Computed values

| Crystal | Space group | Case | Method | Remark | Result |
|---|---|---|---|---|---|
| slab of Si0.5Ge0.5(100)-(2×1) with one Cl at each end of every surface dimer | - | one impact of a neutral 25 eV H atom, θ = 0°, impact point 0.1 Å from the uppermost Si atom, impact parameter 0.64 Å to an Cl at +1.9 Å and 0.10 Å to an Si at 0 Å relative to the top, Ts = 0 K, at the instant of maximum projectile force | r2SCAN molecular dynamics | one trajectory, not a mean | projectile force F_proj 56.4 eV/Å; d(projectile–nearest Cl) 0.83 Å; instantaneous penetration depth of the projectile from the topmost host atom (negative above it) -2.34 Å; kinetic energy carried by the projectile 15.77 eV |
| boron nitride | P6_3mc | B4 structure, tensile axis ∥ [2-1-10], uniaxial stress state | RPBE | past the first instability in r2SCAN | σ_true at 17.5% tensile strain 83.0 GPa; σ_true at 20% tensile strain 85.6 GPa; σ_true at 22.5% tensile strain 86.3 GPa; σ_true at 25% tensile strain 85.6 GPa; σ_true at 27.5% tensile strain 83.2 GPa |
| aluminum nitride | - | defect pair of a missing N atom and a Ga dopant on an Al site, charge +2, spin 1/2, about Cs symmetry, nucleus: Al with 4 N at 1.87 to 1.91 Å, 3.02 Å from the atom with the most spin, mean of 2 alike | PBEsol on HSE06 geometries | rough, as it's sensitive to the k-mesh; the isotropic part lacks core polarization | isotropic hyperfine parameter a for ²⁷Al 10.8 MHz; axial part b of the aluminum-27 hyperfine interaction (A∥ = A_iso + 2b) 0.75 MHz |
| rutile GeO2 (P42/mnm) with Ti on 6.25% of the Ge sites (2.2×10²¹ cm⁻³) | - | periodic array of neutral dopants, at the undoped r2SCAN lattice, no spin-orbit coupling | TASK on r2SCAN geometries | the same calculation in HSE06 missed its lab check; other states lie between the host-like edges | theoretical ΔEg on doping (host-like band edges) 0.279 eV |
| amorphous In-Ga-Zn oxide (In:Ga:Zn = 3:1:2) | - | In atom (bonded to 5 O; to 6 O without the defect; 2.56 Å from the defect) at an O vacancy (charge +2; the missing O was bonded to 2 In and 1 Zn; nearest metals Zn at 2.2 Å, In at 2.6 Å, In at 2.6 Å, Zn at 2.9 Å and In at 3.1 Å) | r²SCAN | not checked against measurements; a learned potential made the glass; without the cell's charged background, about 0.2 eV higher per unit of positive charge; with the core hole its sign may differ | In 1s XPS binding energy shift (initial-state approximation) referenced to the mean of all In sites in the defect-free film 0.00 eV; initial-state In 1s core-level binding energy shift relative to the same atom in the defect-free structure 0.48 eV |
| Cl2 on a free-standing WS2 monolayer | - | non-dissociative adsorption, θ = 0.72 nm⁻² | RPBE-D3//r2SCAN+rVV10 | not checked against measurements | adsorption energy, defined as E(adsorbate/surface) − E(surface) − E(free adsorbate) -0.24 eV |
| aqueous cleavage of the Si-C bond of SiF3-C≡CH (a cluster model of a low-k film, as made or after a plasma) by OH⁻ | - | associative attack at 1 molar etchant, with 3 more water molecules included explicitly | r2SCAN-D4/SMD//B3LYP-D4 | this method missed its lab check; in ωB97M-V/SMD it lies below a neighboring minimum, so is no barrier from that side | ΔG(TS3, 2 H transfers) vs. separated reactants at 25 °C -26.9 kJ/mol |
| OH-covered amorphous SiO2 (4.1 nm⁻²) | - | etch step (*O)3Si(OH) + HF(g) → (*O)3SiF + H2O(g) (HF replacing OH), at one SiO₄ unit with initial-state Si–O distances of 1.60, 1.63, 1.64 and 1.64 Å, lateral cell area 1.45 nm² | transition-state theory on RPBE//r2SCAN+rVV10 | r2SCAN+rVV10 missed its lab check on barriers; one patch of a glass that a learned potential made; one site of one small amorphous model; the surface is metastable, as it has a lower form | log10 of the kinetic constant in s⁻¹ for the adsorbed molecule passing over the barrier at 25 °C -9.0; log10 of the kinetic constant in s⁻¹ for the adsorbed molecule passing over the barrier at 250 °C 0.1 |
| molybdenum phosphide | P-6m2 | Mg diffusing by the vacancy mechanism, replacing molybdenum, with a molybdenum-site vacancy as its partner | optB86b-vdW on r2SCAN geometries | not checked against measurements; a structure wasn't relaxed in its final electronic state | vacancy–solute binding energy, positive for attraction 0.19 eV |
| C on As's site with added H near the interface of Al2O3 on As-terminated In0.5Ga0.5As(001) | - | at a depth of 3.8 Å in In0.5Ga0.5As, measured from interface 1 between its upper As-terminated (001) face and Al2O3 | HSE | one site in one model; this method missed its lab check | isotropic part of the 115In hyperfine tensor at the atom with the largest spin, charge state -1 2575.2 MHz |
| adsorbate-free TiN(100) | - | ordered monolayer of the sulfonic acid C4H10O3S (R-SO3H → RSO3* + ½ H2, R = butyl), grafting density 3.2 molecules/nm², 2 per simulation cell | rev-vdW-DF2 | this kind of calculation missed its lab check | monolayer height, measured from the uncoated surface's highest atom to the molecules' highest atom with H omitted 6.1 Å |
| non-crystalline In-Ga oxide of metal composition In:Ga = 2:1 | - | O atom (bonded to 2 In and 2 Ga; 3.51 Å from the defect) at an O vacancy (charge 0; the missing O was bonded to 4 In; nearest metals In at 1.8 Å, In at 1.9 Å, In at 2.4 Å, In at 2.5 Å and Ga at 3.5 Å) | r²SCAN | such values missed their lab check; a learned potential made the glass; the sign means little, as η is near 1 | ¹⁷O C_Q 2.93 MHz; ηQ 1 |
| hydrolysis of the Si–O bond in the SiO2 cluster model Si(OH)F2-OSiH3 by H2O in aqueous solution | - | associative route in pure H₂O, 4 explicit waters in addition to the reactants | ωB97M-V/SMD//B3LYP-D4 | this method missed its lab check | electronic energy of INT3 (adduct) relative to the separated reactants -22.7 kJ/mol; electronic energy of TS4 (Si–O bond cleavage) relative to the separated reactants -24.0 kJ/mol; electronic energy of the product complex relative to the isolated reactants -37.9 kJ/mol |
| bimolecular gas-phase exchange HfH2I2 + AlH3 → HfH3I + AlH2I | - | - | collision-limit rate theory on PBE0-D3(BJ)//ωB97X-D3(BJ) | not checked against measurements; no saddle was found, and the real rate may be far lower; the pair may be trapped as a complex | log10 of the upper-bound bimolecular rate constant in cm³/(molecule·s) at 100 °C (high-pressure limit) -16.0; log10 of the upper-bound bimolecular rate constant in cm³/(molecule·s) at 200 °C (high-pressure limit) -14.4; log10 of the upper-bound bimolecular rate constant in cm³/(molecule·s) at 300 °C (high-pressure limit) -13.3; log10 of the upper-bound bimolecular rate constant in cm³/(molecule·s) at 400 °C (high-pressure limit) -12.6 |
| NH3 at an selenium site in freestanding monolayer 2H-WSe2 | - | - | dielectric-dependent range-separated hybrid r2SCAN | - | ground-state charge for electron chemical potential at midgap 0.00 e; maximum stable charge state 2 e; stable charge state, min. -1 e |
| (0001)-oriented wurtzite ZnO between shorted (110)-oriented tungsten electrodes | - | 8 cation planes thick, bcc W strained to fit the film, single domain, planes counted from the interface that the polarization points away from | r2SCAN+rVV10 | not checked against measurements; an interface reacted | local cation–anion polar displacement normal to the interface at cation plane 1 0.98 Å; local cation–anion polar displacement normal to the interface at cation plane 2 0.67 Å; local cation–anion polar displacement normal to the interface at cation plane 3 0.65 Å; local cation–anion polar displacement normal to the interface at cation plane 4 0.63 Å; local cation–anion polar displacement normal to the interface at cation plane 5 0.62 Å; local cation–anion polar displacement normal to the interface at cation plane 6 0.62 Å |